Relaxed structures from a DFT study of Cu on Au's site at the coherent twin boundary on (111) in Au (Fm-3m)

They can include metastable forms, forms that only their symmetry keeps from distorting, and reference structures, such as a clean host or a free molecule. Many lattices were held, and may come from another functional. Learned potentials proposed many of the starting structures, and made any amorphous part.

A periodic cell with the fault and a point defect at one site (167 Au and 1 Cu atoms), relaxed in r2SCAN:
168
Lattice="8.7537 -5.054 0 0 10.108 0 0 0 33.4169" pbc="T T T"
Au 5.842 -3.373 2.374
Au 1.456 -0.841 2.381
Au 4.378 -0.844 2.364
Au 7.295 -0.84 2.364
Au 0 1.682 2.381
Au 2.912 1.681 2.374
Au 5.834 1.684 2.364
Au 1.458 4.214 2.364
Au 4.376 4.21 2.364
Au 7.297 4.213 2.381
Au 0 6.745 2.374
Au 2.92 6.738 2.364
Au 2.926 -1.689 4.745
Au 5.845 -1.689 4.75
Au 4.368 0.837 4.75
Au 7.294 0.853 4.75
Au 0 3.378 4.745
Au 2.909 3.365 4.75
Au 5.828 3.365 4.745
Au 1.459 5.907 4.75
Au 4.385 5.891 4.75
Au 7.322 -4.228 4.795
Au 1.431 0.826 4.795
Au 0 8.455 4.795
Au 7.328 -2.569 7.132
Au 4.386 -2.532 7.132
Cu 0 0 7.132
Au 2.864 -0.008 7.132
Au 5.836 0 7.132
Au 1.425 2.485 7.132
Au 4.368 2.522 7.132
Au 7.315 2.577 7.132
Au 5.889 5.046 7.132
Au 0 5.064 7.132
Au 2.918 5.054 7.132
Au 1.439 7.631 7.132
Au 7.322 -4.228 9.469
Au 2.926 -1.689 9.519
Au 5.845 -1.689 9.514
Au 1.431 0.826 9.469
Au 4.368 0.837 9.514
Au 7.294 0.853 9.514
Au 0 3.378 9.519
Au 2.909 3.365 9.514
Au 5.828 3.365 9.519
Au 1.459 5.907 9.514
Au 4.385 5.891 9.514
Au 0 8.455 9.469
Au 5.842 -3.373 11.89
Au 1.456 -0.841 11.883
Au 4.378 -0.844 11.899
Au 7.295 -0.84 11.899
Au 0 1.682 11.883
Au 2.912 1.681 11.89
Au 5.834 1.684 11.899
Au 1.458 4.214 11.899
Au 4.376 4.21 11.899
Au 7.297 4.213 11.883
Au 0 6.745 11.89
Au 2.92 6.738 11.899
Au 4.378 -2.528 14.284
Au 7.296 -2.528 14.278
Au 0 0 14.274
Au 2.916 -0.001 14.278
Au 5.836 0 14.285
Au 1.458 2.526 14.278
Au 4.375 2.526 14.284
Au 7.295 2.529 14.278
Au 0 5.056 14.284
Au 2.918 5.054 14.285
Au 5.837 5.053 14.278
Au 1.459 7.583 14.278
Au 7.296 -4.212 16.665
Au 2.918 -1.684 16.667
Au 5.837 -1.685 16.668
Au 1.458 0.842 16.665
Au 4.376 0.842 16.668
Au 7.295 0.844 16.668
Au 0 3.369 16.667
Au 2.917 3.369 16.668
Au 5.836 3.37 16.667
Au 1.459 5.898 16.668
Au 4.378 5.896 16.668
Au 0 8.424 16.665
Au 5.836 -3.37 19.055
Au 1.459 -0.842 19.054
Au 4.377 -0.843 19.055
Au 7.295 -0.842 19.055
Au 0 1.684 19.054
Au 2.917 1.684 19.055
Au 5.836 1.685 19.055
Au 1.459 4.212 19.055
Au 4.377 4.211 19.055
Au 7.295 4.212 19.054
Au 0 6.739 19.055
Au 2.918 6.739 19.055
Au 4.377 -2.527 21.443
Au 7.295 -2.527 21.442
Au 0 0 21.442
Au 2.918 0 21.442
Au 5.836 0 21.442
Au 1.459 2.527 21.442
Au 4.376 2.527 21.443
Au 7.294 2.527 21.442
Au 0 5.055 21.443
Au 2.918 5.054 21.442
Au 5.836 5.054 21.442
Au 1.459 7.581 21.442
Au 7.295 -4.212 23.84
Au 2.918 -1.685 23.84
Au 5.836 -1.685 23.84
Au 1.459 0.842 23.84
Au 4.377 0.842 23.84
Au 7.294 0.843 23.84
Au 0 3.369 23.84
Au 2.917 3.369 23.84
Au 5.836 3.369 23.84
Au 1.459 5.897 23.84
Au 4.377 5.896 23.84
Au 0 8.423 23.84
Au 4.377 -2.527 26.238
Au 7.295 -2.527 26.239
Au 0 0 26.238
Au 2.918 0 26.239
Au 5.836 0 26.238
Au 1.459 2.527 26.239
Au 4.376 2.527 26.238
Au 7.294 2.527 26.239
Au 0 5.055 26.238
Au 2.918 5.054 26.238
Au 5.836 5.054 26.239
Au 1.459 7.581 26.239
Au 5.836 -3.37 28.626
Au 1.459 -0.842 28.626
Au 4.377 -0.843 28.625
Au 7.295 -0.842 28.625
Au 0 1.684 28.626
Au 2.917 1.684 28.626
Au 5.836 1.685 28.625
Au 1.459 4.212 28.625
Au 4.377 4.211 28.625
Au 7.295 4.212 28.626
Au 0 6.739 28.626
Au 2.918 6.739 28.625
Au 7.296 -4.212 31.015
Au 2.918 -1.684 31.013
Au 5.837 -1.685 31.012
Au 1.458 0.842 31.015
Au 4.376 0.842 31.012
Au 7.295 0.844 31.012
Au 0 3.369 31.013
Au 2.917 3.369 31.012
Au 5.836 3.37 31.013
Au 1.459 5.898 31.012
Au 4.378 5.896 31.012
Au 0 8.424 31.015
Au 4.378 -2.528 33.397
Au 7.296 -2.528 33.402
Au 0 0 33.407
Au 2.916 -0.001 33.402
Au 5.836 0 33.396
Au 1.458 2.526 33.402
Au 4.375 2.526 33.397
Au 7.295 2.529 33.402
Au 0 5.056 33.397
Au 2.918 5.054 33.396
Au 5.837 5.053 33.402
Au 1.459 7.583 33.402

A periodic cell with the fault and a point defect at one site (167 Au and 1 Cu atoms), relaxed in r2SCAN:
168
Lattice="8.7537 -5.054 0 0 10.108 0 0 0 33.4169" pbc="T T T"
Au 5.845 -3.373 2.368
Au 1.459 -0.81 2.406
Au 4.382 -0.846 2.359
Au 7.302 -0.848 2.368
Au 0.028 1.669 2.406
Au 2.89 1.669 2.406
Au 5.827 1.681 2.368
Au 1.459 4.218 2.359
Au 4.369 4.206 2.368
Au 7.289 4.208 2.359
Au 0.001 6.748 2.368
Au 2.917 6.748 2.368
Au 7.346 -4.212 4.737
Au 5.837 -1.685 4.737
Au 2.893 -1.64 4.737
Cu 1.459 0.842 4.742
Au 4.326 0.842 4.737
Au 7.295 0.842 4.735
Au 0.026 3.325 4.737
Au 2.892 3.325 4.737
Au 5.835 3.369 4.737
Au 1.459 5.897 4.737
Au 4.377 5.896 4.735
Au 0.025 8.468 4.737
Au 4.37 -2.522 7.116
Au 7.29 -2.524 7.129
Au 0.025 0.015 7.08
Au 2.893 0.015 7.08
Au 5.828 0.004 7.116
Au 1.459 2.498 7.08
Au 4.382 2.53 7.129
Au 7.302 2.532 7.116
Au 0.001 5.046 7.116
Au 2.917 5.046 7.116
Au 5.843 5.058 7.116
Au 1.459 7.576 7.129
Au 7.299 -4.214 9.51
Au 2.918 -1.68 9.51
Au 5.835 -1.684 9.514
Au 1.459 0.842 9.505
Au 4.373 0.84 9.51
Au 7.295 0.842 9.511
Au 0.004 3.367 9.51
Au 2.914 3.367 9.51
Au 5.837 3.37 9.514
Au 1.459 5.895 9.514
Au 4.377 5.896 9.511
Au 0 8.428 9.51
Au 5.836 -3.369 11.899
Au 1.459 -0.842 11.897
Au 4.376 -0.842 11.898
Au 7.295 -0.842 11.899
Au 0 1.684 11.897
Au 2.918 1.684 11.897
Au 5.836 1.685 11.899
Au 1.459 4.211 11.898
Au 4.377 4.212 11.899
Au 7.295 4.212 11.898
Au 0 6.738 11.899
Au 2.918 6.738 11.899
Au 4.377 -2.527 14.285
Au 7.295 -2.527 14.285
Au 0 0 14.284
Au 2.918 0 14.284
Au 5.835 0 14.285
Au 1.459 2.527 14.284
Au 4.377 2.527 14.285
Au 7.295 2.527 14.285
Au 0 5.054 14.285
Au 2.918 5.054 14.285
Au 5.836 5.054 14.285
Au 1.459 7.581 14.285
Au 7.295 -4.212 16.672
Au 2.918 -1.685 16.672
Au 5.836 -1.685 16.672
Au 1.459 0.842 16.671
Au 4.377 0.842 16.672
Au 7.295 0.842 16.672
Au 0 3.369 16.672
Au 2.918 3.369 16.672
Au 5.836 3.369 16.672
Au 1.459 5.896 16.672
Au 4.377 5.896 16.672
Au 0 8.423 16.672
Au 5.836 -3.369 19.059
Au 1.459 -0.842 19.059
Au 4.377 -0.842 19.059
Au 7.295 -0.842 19.059
Au 0 1.684 19.059
Au 2.917 1.684 19.059
Au 5.836 1.685 19.059
Au 1.459 4.212 19.059
Au 4.377 4.212 19.059
Au 7.295 4.212 19.059
Au 0 6.739 19.059
Au 2.918 6.739 19.059
Au 4.377 -2.527 21.446
Au 7.295 -2.527 21.446
Au 0 0 21.446
Au 2.918 0 21.446
Au 5.836 0 21.446
Au 1.459 2.527 21.446
Au 4.377 2.527 21.446
Au 7.295 2.527 21.446
Au 0 5.054 21.446
Au 2.918 5.054 21.446
Au 5.836 5.054 21.446
Au 1.459 7.581 21.446
Au 7.295 -4.212 23.843
Au 2.918 -1.685 23.843
Au 5.836 -1.685 23.843
Au 1.459 0.842 23.843
Au 4.377 0.842 23.843
Au 7.295 0.842 23.843
Au 0 3.37 23.843
Au 2.918 3.37 23.843
Au 5.835 3.369 23.843
Au 1.459 5.897 23.843
Au 4.377 5.896 23.843
Au 0 8.423 23.843
Au 4.377 -2.527 26.241
Au 7.295 -2.527 26.241
Au 0 0 26.241
Au 2.918 0 26.241
Au 5.836 0 26.241
Au 1.459 2.527 26.241
Au 4.377 2.527 26.241
Au 7.295 2.527 26.241
Au 0 5.054 26.241
Au 2.918 5.054 26.241
Au 5.836 5.054 26.241
Au 1.459 7.581 26.241
Au 5.837 -3.37 28.627
Au 1.459 -0.842 28.629
Au 4.376 -0.842 28.627
Au 7.295 -0.843 28.627
Au 0.001 1.684 28.629
Au 2.917 1.684 28.629
Au 5.835 1.684 28.627
Au 1.459 4.211 28.627
Au 4.376 4.211 28.627
Au 7.295 4.212 28.627
Au 0 6.739 28.627
Au 2.918 6.739 28.627
Au 7.296 -4.212 31.016
Au 2.918 -1.684 31.016
Au 5.836 -1.685 31.012
Au 1.459 0.842 31.019
Au 4.376 0.842 31.016
Au 7.295 0.842 31.011
Au 0.001 3.369 31.016
Au 2.917 3.369 31.016
Au 5.835 3.369 31.012
Au 1.459 5.897 31.012
Au 4.377 5.896 31.011
Au 0 8.424 31.016
Au 4.378 -2.528 33.398
Au 7.3 -2.53 33.405
Au 0.003 0.002 33.409
Au 2.915 0.002 33.409
Au 5.837 -0.001 33.398
Au 1.459 2.524 33.409
Au 4.372 2.524 33.405
Au 7.293 2.526 33.398
Au 0 5.056 33.398
Au 2.918 5.056 33.398
Au 5.834 5.053 33.398
Au 1.459 7.587 33.405

A periodic cell with the fault and a point defect at one site (167 Au and 1 Cu atoms), relaxed in r2SCAN:
168
Lattice="8.7537 -5.054 0 0 10.108 0 0 0 33.4169" pbc="T T T"
Au 2.918 0.031 0.022
Au 1.486 2.511 0.022
Au 4.35 2.511 0.022
Au 5.836 -3.369 2.353
Au 1.484 -0.798 2.354
Au 4.352 -0.798 2.354
Au 7.295 -0.842 2.353
Au 0.051 1.685 2.354
Cu 2.918 1.685 2.356
Au 5.785 1.685 2.354
Au 1.484 4.168 2.354
Au 4.351 4.168 2.354
Au 7.295 4.212 2.353
Au 0 6.739 2.353
Au 2.918 6.739 2.353
Au 7.303 -4.208 4.722
Au 5.829 -1.679 4.722
Au 8.748 -1.682 4.732
Au 7.287 0.846 4.722
Au 1.486 0.858 4.687
Au 4.35 0.858 4.687
Au 2.918 3.338 4.687
Au 5.841 3.372 4.732
Au 1.46 5.887 4.722
Au 4.376 5.887 4.722
Au 0.007 8.429 4.722
Au 2.918 8.417 4.732
Au 4.377 -2.527 7.12
Au 7.294 -2.527 7.12
Au 0.003 0.002 7.113
Au 2.918 0.003 7.11
Au 5.833 0.002 7.113
Au 1.462 2.525 7.11
Au 4.374 2.525 7.11
Au 7.295 2.527 7.12
Au 0 5.055 7.12
Au 2.918 5.05 7.113
Au 5.836 5.055 7.12
Au 1.458 7.581 7.12
Au 7.295 -4.212 9.516
Au 2.918 -1.683 9.514
Au 5.835 -1.684 9.516
Au 1.459 0.843 9.513
Au 4.376 0.843 9.513
Au 7.294 0.842 9.516
Au 0.001 3.369 9.514
Au 2.918 3.369 9.513
Au 5.835 3.369 9.514
Au 1.459 5.896 9.516
Au 4.377 5.896 9.516
Au 0 8.424 9.516
Au 5.836 -3.369 11.902
Au 1.459 -0.842 11.901
Au 4.377 -0.842 11.901
Au 7.295 -0.842 11.901
Au 0 1.684 11.901
Au 2.918 1.685 11.9
Au 5.835 1.684 11.901
Au 1.459 4.211 11.901
Au 4.377 4.211 11.901
Au 7.295 4.212 11.901
Au 0 6.739 11.902
Au 2.918 6.739 11.901
Au 4.377 -2.527 14.288
Au 7.295 -2.527 14.288
Au 0 0 14.288
Au 2.918 0 14.288
Au 5.836 0 14.288
Au 1.459 2.527 14.288
Au 4.377 2.527 14.288
Au 7.295 2.527 14.288
Au 0 5.054 14.288
Au 2.918 5.054 14.288
Au 5.836 5.054 14.288
Au 1.459 7.581 14.288
Au 7.295 -4.211 16.674
Au 2.918 -1.685 16.675
Au 5.836 -1.685 16.674
Au 1.459 0.842 16.675
Au 4.377 0.842 16.675
Au 7.295 0.843 16.674
Au 0 3.369 16.675
Au 2.918 3.369 16.675
Au 5.836 3.369 16.675
Au 1.459 5.896 16.674
Au 4.377 5.896 16.674
Au 0 8.423 16.674
Au 5.836 -3.369 19.062
Au 1.459 -0.842 19.062
Au 4.377 -0.842 19.062
Au 7.295 -0.842 19.062
Au 0 1.685 19.062
Au 2.918 1.685 19.062
Au 5.836 1.685 19.062
Au 1.459 4.212 19.062
Au 4.377 4.212 19.062
Au 7.295 4.212 19.062
Au 0 6.739 19.062
Au 2.918 6.739 19.062
Au 4.377 -2.527 21.449
Au 7.295 -2.527 21.449
Au 0 0 21.449
Au 2.918 0 21.448
Au 5.836 0 21.449
Au 1.459 2.527 21.448
Au 4.377 2.527 21.448
Au 7.295 2.527 21.449
Au 0 5.054 21.449
Au 2.918 5.054 21.449
Au 5.836 5.054 21.449
Au 1.459 7.581 21.449
Au 7.295 -4.212 23.846
Au 2.918 -1.684 23.846
Au 5.836 -1.685 23.846
Au 1.459 0.842 23.846
Au 4.377 0.842 23.846
Au 7.295 0.842 23.846
Au 0 3.369 23.846
Au 2.918 3.369 23.846
Au 5.836 3.369 23.846
Au 1.459 5.896 23.846
Au 4.377 5.896 23.846
Au 0 8.423 23.846
Au 4.377 -2.526 26.243
Au 7.296 -2.527 26.243
Au 0.001 0 26.244
Au 2.918 0.001 26.246
Au 5.835 0 26.244
Au 1.459 2.527 26.246
Au 4.376 2.527 26.246
Au 7.294 2.527 26.243
Au 0.001 5.053 26.243
Au 2.918 5.053 26.244
Au 5.835 5.053 26.243
Au 1.459 7.582 26.243
Au 5.836 -3.369 28.628
Au 1.459 -0.841 28.632
Au 4.377 -0.841 28.632
Au 7.295 -0.843 28.628
Au 0.001 1.684 28.632
Au 2.918 1.685 28.634
Au 5.835 1.684 28.632
Au 1.46 4.211 28.632
Au 4.376 4.211 28.632
Au 7.294 4.211 28.628
Au 0 6.739 28.628
Au 2.918 6.739 28.628
Au 2.918 -1.679 31.022
Au 5.837 -1.685 31.014
Au 1.462 0.844 31.025
Au 4.374 0.844 31.025
Au 7.296 0.841 31.014
Au 0.005 3.366 31.022
Au 2.918 3.366 31.025
Au 5.831 3.366 31.022
Au 8.752 3.369 31.014
Au 1.459 5.898 31.014
Au 4.377 5.898 31.014
Au 7.293 5.895 31.014
Au 4.376 -2.518 33.401
Au 7.303 -2.531 33.401
Au 5.841 -0.003 33.392
Au 7.286 2.523 33.401
Au 0.007 5.049 33.401
Au 5.828 5.049 33.401
Au 2.918 5.06 33.392
Au 8.748 5.051 33.392
Au 1.46 7.59 33.401

A periodic cell with the fault and a point defect at one site (167 Au and 1 Cu atoms), relaxed in r2SCAN:
168
Lattice="8.7537 -5.054 0 0 10.108 0 0 0 33.4169" pbc="T T T"
Au 5.829 -3.365 2.348
Au 7.295 -0.852 2.338
Au 1.432 -0.827 2.302
Au 4.368 -0.838 2.338
Au 0 1.653 2.302
Au 2.925 1.689 2.348
Au 5.844 1.69 2.338
Au 1.458 4.202 2.338
Au 4.386 4.216 2.338
Au 7.322 4.227 2.302
Au 0 6.731 2.348
Au 2.91 6.744 2.338
Au 7.298 -4.213 4.714
Au 2.913 -1.682 4.717
Au 5.834 -1.684 4.725
Au 1.456 0.841 4.714
Au 4.378 0.843 4.725
Au 7.295 0.841 4.725
Au 0 3.364 4.717
Au 2.919 3.37 4.725
Au 5.841 3.372 4.717
Au 1.459 5.894 4.725
Au 4.375 5.897 4.725
Au 0 8.427 4.714
Au 4.377 -2.527 7.121
Au 7.295 -2.528 7.116
Au 0 0 7.115
Au 2.917 0 7.116
Au 5.836 0 7.122
Au 1.458 2.526 7.116
Au 4.377 2.527 7.121
Au 7.295 2.528 7.116
Au 0 5.054 7.121
Au 2.918 5.054 7.122
Au 5.837 5.054 7.116
Au 1.459 7.582 7.116
Au 7.295 -4.212 9.515
Au 2.918 -1.684 9.515
Au 5.837 -1.685 9.517
Au 1.458 0.842 9.515
Au 4.376 0.842 9.517
Au 7.295 0.843 9.517
Au 0 3.369 9.515
Au 2.917 3.369 9.517
Au 5.836 3.369 9.515
Au 1.459 5.897 9.517
Au 4.378 5.896 9.517
Au 0 8.424 9.515
Au 5.836 -3.37 11.903
Au 1.459 -0.842 11.903
Au 4.377 -0.842 11.902
Au 7.295 -0.842 11.902
Au 0 1.685 11.903
Au 2.917 1.684 11.903
Au 5.836 1.685 11.902
Au 1.459 4.212 11.902
Au 4.377 4.212 11.902
Au 7.295 4.212 11.903
Au 0 6.739 11.903
Au 2.918 6.739 11.902
Au 4.377 -2.527 14.29
Au 7.295 -2.527 14.29
Au 0 0 14.29
Au 2.918 0 14.29
Au 5.836 0 14.289
Au 1.459 2.527 14.29
Au 4.377 2.527 14.29
Au 7.295 2.527 14.29
Au 0 5.054 14.29
Au 2.918 5.054 14.289
Au 5.836 5.054 14.29
Au 1.459 7.581 14.29
Au 7.295 -4.212 16.677
Au 2.918 -1.685 16.677
Au 5.836 -1.684 16.677
Au 1.459 0.842 16.677
Au 4.377 0.842 16.677
Au 7.295 0.842 16.677
Au 0 3.369 16.677
Au 2.918 3.37 16.677
Au 5.836 3.369 16.677
Au 1.459 5.896 16.677
Au 4.377 5.896 16.677
Au 0 8.423 16.677
Au 5.835 -3.369 19.065
Au 1.459 -0.842 19.065
Au 4.377 -0.842 19.065
Au 7.295 -0.843 19.065
Au 0 1.684 19.065
Au 2.918 1.685 19.065
Au 5.836 1.685 19.065
Au 1.459 4.211 19.065
Au 4.377 4.212 19.065
Au 7.295 4.212 19.065
Au 0 6.738 19.065
Au 2.918 6.739 19.065
Au 4.377 -2.527 21.453
Au 7.295 -2.527 21.453
Au 0 0 21.454
Au 2.918 0 21.453
Au 5.836 0 21.453
Au 1.459 2.527 21.453
Au 4.377 2.527 21.453
Au 7.295 2.527 21.453
Au 0 5.054 21.453
Au 2.918 5.054 21.453
Au 5.836 5.054 21.453
Au 1.459 7.581 21.453
Au 7.295 -4.212 23.853
Au 2.917 -1.684 23.851
Au 5.836 -1.685 23.85
Au 1.459 0.842 23.853
Au 4.376 0.842 23.85
Au 7.295 0.843 23.85
Au 0 3.368 23.851
Au 2.917 3.369 23.85
Au 5.837 3.37 23.851
Au 1.459 5.897 23.85
Au 4.378 5.896 23.85
Au 0 8.424 23.853
Au 4.377 -2.527 26.246
Au 5.836 0 26.246
Au 4.376 2.527 26.246
Au 0 5.055 26.246
Au 2.918 5.054 26.246
Au 7.296 -2.528 26.251
Au 0 0 26.253
Au 2.917 0 26.251
Au 1.458 2.526 26.251
Au 7.295 2.528 26.251
Au 5.837 5.054 26.251
Au 1.459 7.582 26.251
Au 5.841 -3.372 28.64
Au 1.456 -0.841 28.644
Au 4.379 -0.843 28.631
Au 7.295 -0.84 28.631
Au 0 1.681 28.644
Au 2.912 1.682 28.64
Au 5.834 1.684 28.631
Au 1.459 4.214 28.631
Au 4.375 4.211 28.631
Au 7.298 4.213 28.644
Au 0 6.745 28.64
Au 2.92 6.738 28.631
Au 2.925 -1.689 31.008
Au 5.845 -1.69 31.018
Au 4.367 0.837 31.018
Au 7.295 0.853 31.018
Au 0 3.377 31.008
Au 2.909 3.364 31.018
Au 5.829 3.365 31.008
Au 1.458 5.907 31.018
Au 4.386 5.891 31.018
Au 7.322 -4.228 31.057
Au 1.431 0.826 31.057
Au 0 8.455 31.057
Au 7.32 -2.571 33.387
Au 4.377 -2.527 33.386
Cu 0 0 33.39
Au 2.867 0 33.387
Au 5.836 0 33.386
Au 1.434 2.483 33.387
Au 4.377 2.527 33.386
Au 7.32 2.571 33.387
Au 0 5.054 33.386
Au 2.918 5.054 33.386
Au 5.886 5.054 33.387
Au 1.434 7.625 33.387
